Nb6AsPS12 in Pm by HSE06 hybrid DFT (remark: doubtful: it includes the strain energy of another functional's geometry) => formation energy -0.8 eV/atom
FeCoPt2 in I4/mmm, no. 139, (1 0 0) slab, 3.8 Å film by r2SCAN meta-GGA => work function 5.0 eV
MgSc3N in P1, no. 1, neutral scandium vacancy (site 3 of 6), 30-atom cell by WC => density of states within about 0.4 eV of the Fermi level 0.993 states/eV per atom
Ca3Bi3As2PSe2S in P1 by AM05 => hole mass (harmonic mean over directions) 0.402 m_e
Mg2Cd4S4TeSe in Cm, no. 8 by MACE-MPA-0 (machine-learned potential) => transverse speed of sound in a polycrystal 1.852 km/s, elastic Debye temperature 205.5 K
Ni2AuSn4 in R-3m, no. 166, cadmium-for-gold substitution, 1 in 4 by SOGGA (remark: doubtful: it includes the strain energy of another functional's geometry) => substitution energy 0.7 eV
BiSbAs2Se2 in C2/m, no. 12 by DFT-LDA (remark: doubtful: it includes the strain energy of another functional's geometry) => formation energy -0.1 eV/atom
V2Cu3Au in Pm, no. 6 by PET-OMat-S (machine-learned potential) => shear modulus (Hill average) 40.63 GPa, Young's modulus (Hill average) 111.6 GPa, highest zone-centre vibration of the computed cell 244.9 cm⁻¹, Poisson's ratio (Hill average) 0.373, longitudinal speed of sound in a polycrystal 4.459 km/s, transverse speed of sound in a polycrystal 2.005 km/s
W2AgCuAl8 in P312 by DFT-LDA => density of states within about 0.4 eV of the Fermi level 0.503 states/eV per atom
Mg3Ir2PdIn3 in P-62m, no. 189 by PET-OMat-S (machine-learned potential) => formation energy -0.3 eV/atom
ordered MoS0.5SeTe0.5 in Cm, no. 8, bismuth-for-tellurium substitution (site 2 of 2), 1 in 4 by r2SCAN+D3(BJ) => substitution energy 1.5 eV
CdI2-type titanium ditelluride, zirconium-for-titanium substitution, 1 in 9 by rVV10 => density of states within about 0.4 eV of the Fermi level 0.562 states/eV per atom
Ir4CuAl5 in P4/mmm, no. 123, (1 0 1) slab, 8.8 Å film by r2SCAN+D3(BJ) => work function 4.2 eV
Bi7SbO4S8 in I4mm by rev-vdW-DF2 => volume 22 Å³/atom
nickel carbide (Ni3C) in R-3c, no. 167, iridium-for-nickel substitution, 1 in 24 by GGA-PBEsol => substitution energy 0.6 eV
sodium peroxide (NaO) in P63/mmc, no. 194, (11-20) slab, 3.7 Å film by HISS => ionization potential 3.9 eV
BaAgSi in P213, no. 198, (0 0 1) slab, 6.8 Å film by GGA-PBEsol (remark: doubtful) => density of states within about 0.2 eV of the Fermi level 0.526 states/eV per atom
KTlTe2 in I4/mcm, no. 140, indium-for-thallium substitution, 1 in 8 by r2SCAN meta-GGA => lattice constant a 8.735 Å, lattice constant c 7.494 Å, mean distance from the doped site to its 4 nearest neighbours 2.835 Å, change in volume per atom -0.189 %
2H-CuAlO2 in P63/mmc, Zn substituting for Cu, 1 in 8 by SOGGA11-X => calculated widest gap near the Fermi level 1.976 eV, net spin moment of the cell 1 μB, largest spin moment on one atom 0.216 μB
CsSnBi in P63mc, (11-20) surface, 9.2 Å film by vdW-DF3-opt1 (remark: doubtful: it includes the strain energy of another functional's geometry) => surface energy 0.4 J/m2
K2NiF4-type dicalcium silicate in I4/mmm, no. 139, silver-for-calcium substitution, 1 in 10 by DFT-LDA (remark: doubtful: it includes the strain energy of another functional's geometry) => substitution energy 7.8 eV
PbAgBi in Cmc21 by r2SCAN meta-GGA => calculated band gap 0.0 eV
In7NP3As3 in Imm2, neutral As-on-P antisite (site 1 of 3), 28-atom cell by GGA-PBEsol => mean outward shift of the defect site's first shell of neighbours 0.060 Å, largest shift of a host atom 0.063 Å
AuAg2 in Immm, no. 71, (1 0 0) slab, 7.1 Å film by MS0 (remark: doubtful: it includes the strain energy of another functional's geometry) => surface energy 1.1 J/m2